Calculated properties

ordered Hf0.25Zr0.75TaN (I4mm)
functional: optB86b-vdW
remark: doubtful: it includes the strain energy of another functional's geometry
mixing energy relative to ZrTaN and HfTaN in the P4/nmm structure: 1.075 meV atom⁻¹